When Ca3Pt7Zn2 (R-3m) is calculated with r2SCAN meta-GGA, the small-sphere absorption in water over the 400–700 nm range is 17 μm²/μm³ and the small-sphere absorption in water over the 700–1350 nm range is 4.8 μm²/μm³.

We ran r2SCAN meta-GGA on VCr2C (Cmcm) and found that its Cr–C nearest-neighbor distance is 2.06 Å and its V–C nearest-neighbor distance is 2.24 Å.

When Cu2MnSiS4 (I-42m) is calculated with r2SCAN meta-GGA, the in-plane (ab) hole effective mass is 1.8 m0 and the m*h,∥c is 2.3 m0.

When Mg3V4(PO4)6 (P-1) is calculated with r2SCAN+U, the V/N is 11.0 Å^3/atom.

When Hf2CrB6 (P6/mmm) is calculated with r2SCAN meta-GGA, the N(EF) including spin-orbit coupling is 0.14 per eV per atom and the atomisation energy per atom including spin-orbit effects is 6.63 eV atom⁻¹.

We ran r2SCAN meta-GGA on Y6BiS4 (Cmcm) and found that its average partial charge on yttrium by Bader partitioning is 1.55 e, its average partial charge on bismuth by Bader partitioning is -2.05 e and its average partial charge on sulfur by Bader partitioning is -1.76 e.

When Pd4Sn3Si (Pm) is calculated with r2SCAN meta-GGA, the plasma frequency is 5.04 eV, the vF,rms is 8.32 ×10⁵ m/s, the product of electrical resistivity ρ and carrier mean free path λ is 16.7 ×10⁻¹⁶ Ω m², the ωp,min is 4.81 eV, the largest principal plasma frequency is 5.41 eV and the resistivity scaling figure of merit ρλ for the best axis is 15.2 ×10⁻¹⁶ Ω m².

We ran r2SCAN+U on Tl2InNpBr8 (P2/m) and found that its Tl 6s PDOS per atom integrated over occupied states is 1.9, its normalized first moment of the occupied Tl 6s projected density of states about the VBM is -4.05 eV, its Tl 6p PDOS per atom integrated over occupied states is 0.8, its In 5s PDOS per atom integrated over occupied states is 0.9, its normalized first moment of the occupied In 5s projected density of states about the VBM is -6.46 eV and its In 5p PDOS per atom integrated over occupied states is 1.4.

When Ti3V3Au2 (Pmm2) is calculated with r2SCAN meta-GGA, the plasma frequency is 2.54 eV, the vF,rms is 2.31 ×10⁵ m/s, the product of electrical resistivity ρ and carrier mean free path λ is 19.5 ×10⁻¹⁶ Ω m², the ωp,min is 2.01 eV, the largest principal plasma frequency is 2.90 eV and the resistivity scaling figure of merit ρλ for the best axis is 15.2 ×10⁻¹⁶ Ω m².

We ran r2SCAN meta-GGA on CsNb4Cl11 (Pmma) and found that its density-of-states mass of conduction electrons is 4.0 m0, its conduction band effective density of states Nc at 300 K is 2e+20 per cm³, its energy offset of the second conduction band from the first is 0.00 eV, its hole effective mass is 3.2 m0, its mdh* is 6.9 m0 and its 300 K effective density of valence-band states NV is 4.6e+20 per cm³.

We ran r2SCAN meta-GGA on PaSc2Co2 (Immm) and found that its lightness in the CIE L*a*b* color space is 81, its redness (a*) is -4, its b* is 5 and its C* is 6.

We ran r2SCAN meta-GGA on ZrTa2Mo (Immm) and found that its Ta quadrupolar coupling constant CQ (absolute value) is 407 MHz, its highest-frequency Ta NQR line is 84.6 MHz, its molybdenum electric field gradient (Vzz) is 5.07 ×10²¹ V/m², its η of the EFG at Mo is 0.88, its Mo quadrupolar coupling constant CQ (absolute value) is 2.70 MHz and its highest-frequency Mo NQR line is 0.727 MHz.

When Gd3Pt5 (P-62m) is calculated with r2SCAN meta-GGA, the calculated band gap is 0.00 eV.

We ran r2SCAN+rVV10 on C10H10Cl4I2N2O2U (C2/m) and found that its I quadrupolar coupling constant CQ (absolute value) is 2002 MHz and its highest-frequency I NQR line is 597 MHz.

When HfZrS4 (C2/m) is calculated with r2SCAN+rVV10, the elastic constant C11 is 31.9 GPa, the elastic constant C12 is 9.7 GPa, the elastic constant C13 is 14.0 GPa, the elastic constant C22 is 144 GPa, the elastic constant C23 is 28.4 GPa and the elastic constant C33 is 136 GPa.

When Zr2V4Zn3N3 (C2/c) is calculated with r2SCAN meta-GGA, the average volume of zirconium atoms by Bader partitioning is 14.2 Å³, the average volume of vanadium atoms by Bader partitioning is 10.1 Å³, the average volume of zinc atoms by Bader partitioning is 16.8 Å³ and the average volume of nitrogen atoms by Bader partitioning is 10.2 Å³.

When CoCu (R-3m) is calculated with r2SCAN meta-GGA, the lightness in the CIE L*a*b* color space is 85, the redness (a*) is -1, the b* is 5 and the C* is 5.

When Ce2(CN2)NBr (Cmmm) is calculated with r2SCAN meta-GGA, the mh* along b is 7.7 m0, the m*h,∥c is 17 m0 and the hole eff. mass (a direction) is 23 m0.

We ran r2SCAN meta-GGA on Nb14MoRu (Cmmm) and found that its Nb 4d PDOS per atom integrated over occupied states is 4.2, its mean energy of the filled niobium 4d states measured from the Fermi level is -1.78 eV, its Mo 4d PDOS per atom integrated over occupied states is 5.3, its mean energy of the filled molybdenum 4d states measured from the Fermi level is -1.96 eV, its Ru 4d PDOS per atom integrated over occupied states is 7.2 and its mean energy of the filled ruthenium 4d states measured from the Fermi level is -2.74 eV.

We ran r2SCAN meta-GGA on SrAg6Al6 (Immm) (remark: metallic, and in good metals electrons carry most of the heat) and found that its Pugh's ratio B/G is 2.24, its longitudinal sound velocity vL is 4.63 km s⁻¹, its sound velocity vT (shear mode) is 2.45 km s⁻¹, its average speed of sound is 2.74 km s⁻¹, its θD is 311 K and its glass limit of κ_lat is 0.77 W m⁻¹ K⁻¹.

We ran r2SCAN meta-GGA on Pd2AuGa (P4/mmm) and found that its density of states at the Fermi energy is 0.30 per eV per atom.

We ran r2SCAN meta-GGA on Zr8Ni3Ag (P4/mmm) and found that its V/N is 19.2 Å^3/atom.

When Ca4GeP (P4/mmm) is calculated with r2SCAN meta-GGA, the E_f is -0.90 eV atom⁻¹.

We ran r2SCAN meta-GGA on LaScZn2 (P4/mmm) and found that its λ at the reflectance dip is 660 nm and its reflectance at the dip is 54 %.